Simulation summary

The reaction GeH3SiH3(g) + H* → SiH3* + GeH4(g) (exchange with a surface group; the molecule's Si atom gives one of its own H atoms to the leaving group, and takes the surface's) at a surface Si atom on H-passivated Si(001)-2×1 (periodic cell with a 2.36 nm² cross section) was studied in r²SCAN+rVV10 (remark: not checked against measurements), where its E(pre-reaction complex) − E(surface) − E(gas-phase reactant) equals -0.36 eV, its reaction energy with reactants and products at infinite separation equals -0.15 eV, its ΔE_rxn from separated reactants to products still adsorbed on the surface equals -0.29 eV and its desorption energy E_des of the gaseous product equals 0.15 eV.
A Mn atom occupying a Zr lattice site (Mn(Zr)) in monoclinic O2Zr (space group P21/c, no. 14) (N↑ − N↓ equivalent to 4 μB at q = +1 and 3 μB at q = 0) was studied in HISS (remark: the spin is unsure; such barriers missed their lab check, and real ones can be far lower), where its Marcus barrier for conduction-band electron capture by the +1 charge state equals 2.46 eV.
Within ωB97M-V/SMD//B3LYP-D4, the transition state in the aqueous cleavage of the Ge-Si bond of Ge(OH)3-SiH3 (a cluster model of SiGe) by water (helped by H3PO4) (3 further explicit waters, etchant at 1 mol/L, direct path with no adduct; at this point: Ge-O forms, Ge-Si breaks and 3 H transfers) is found to have a Ge–Si(leaving group) Wiberg bond index of 0.10, a q_IAO(central Ge) of 1.76 e, an IAO partial charge of the leaving silicon atom of -0.26 e and a Wiberg bond order of the Ge–O bond being formed of 0.74.
the first transition state in the aqueous cleavage of the Si-Sb bond of Si(OH)3-SbH2 (a cluster model of antimony-doped silicon) by HF2⁻ (3 further explicit waters, etchant at 1 mol/L, associative path; at this point: Si-F forms) was studied in ωB97M-V/SMD//B3LYP-D4, where its Si–Sb(leaving group) Wiberg bond index equals 0.89, its q_IAO(central Si) equals 1.54 e, its IAO partial charge of the leaving antimony atom equals 0.09 e and its Wiberg bond order of the Si–F bond being formed equals 0.18.
An O atom (of a hydroxyl; neighbours Ga at 1.93 Å (which has 5 O), Zn at 1.98 Å (4 O), Zn at 2.31 Å (5 O); H at 0.972 Å; 0.97 Å from the defect) at interstitial H (charge -1; as a hydroxyl; nearest metals Zn at 2.4 Å, Ga at 2.4 Å, Zn at 2.4 Å, Zn at 2.6 Å and Ga at 3.2 Å) in non-crystalline Ga-Zn oxide of metal composition Ga:Zn = 1:1 was studied in r²SCAN (remark: such values missed their lab check; a learned potential made the glass; metals trap two of the electrons; includes a lasting rearrangement of the glass), where its electric quadrupole coupling constant C_Q of the O-17 nucleus equals -6.55 MHz and its ηQ equals 0.30.
Within collision-limit rate theory on ωB97M-V//ωB97X-D3(BJ), the gas-phase ligand exchange Co(tmeda)Cl2 + SiH3N(CH3)2 → Co(N(CH3)2)(tmeda)Cl + SiH3Cl (tmeda: tetramethylethylenediamine) (remark: not checked against measurements; no saddle was found, and the real rate may be far lower) is found to have a decadic logarithm of an upper limit on the reaction rate constant in cm³ per molecule per second at 100 °C in the high-pressure limit of -23.5, a decadic logarithm of an upper limit on the reaction rate constant in cm³ per molecule per second at 200 °C in the high-pressure limit of -20.7, a decadic logarithm of an upper limit on the reaction rate constant in cm³ per molecule per second at 300 °C in the high-pressure limit of -18.8 and a decadic logarithm of an upper limit on the reaction rate constant in cm³ per molecule per second at 400 °C in the high-pressure limit of -17.5.
An O atom (bonded to 4 In; 3.71 Å from the defect) at an O vacancy holding one H (charge +1; as H on metal; the missing O was bonded to 2 In and 1 Ga; nearest metals Ga at 1.9 Å, In at 2.1 Å, In at 2.2 Å, In at 3.4 Å and In at 3.6 Å) in non-crystalline In-Ga oxide of metal composition In:Ga = 2:1 was studied in LAK on r²SCAN geometries (remark: such values missed their lab check; a learned potential made the glass), where its electric quadrupole coupling constant C_Q of the O-17 nucleus equals 2.48 MHz.
A C atom occupying an Al lattice site (C(Al)) in cubic Al3GaP4 (space group P-43m, no. 215) (chemically ordered alloy) was studied in DD-RSH-CAM (remark: a charge may not be stable; this method missed its lab check on levels), where its emission linewidth at 300 K for hole capture by the 0 charge state equals 0.54 eV.